First-principles data

We ran PBEsol on r2SCAN+rVV10 geometries on an MFM capacitor at V = 0 (film: Pca21 Hf0.5Zr0.5O2 (001), both electrodes: Mo (110)) (8 cation planes thick, ordered alloy, bcc Mo strained to fit the film, abrupt single-domain model, polarization counted from cubic fluorite, with Hf in place of all the outermost cations at its top interface) (remark: not checked against measurements; such voltages were far off in lab checks, mostly with the wrong sign) and found that its built-in potential difference at zero D field (electron SBH, top minus bottom) is -0.06 V.